DFT results

1. TaPt5Cu2 [I4/mmm]: r²SCAN Ta 5d projected DOS at the Fermi level (states/eV per Ta atom) 0.34, Pt 5d projected DOS at the Fermi level (states/eV per Pt atom) 0.32, Cu 3d projected DOS at the Fermi level (states/eV per Cu atom) 0.17
2. Ti3GaC [Cmcm]: r²SCAN unscreened intraband plasma energy 3.79 eV, minimum unscreened plasma energy over polarizations 2.36 eV, lowest plasmon excitation energy 18.12 eV, solar absorptance at zero transmittance 49 %, T_vis of a 10 nm film 25 %, energy width ΔE of the hyperbolic window 0.00 eV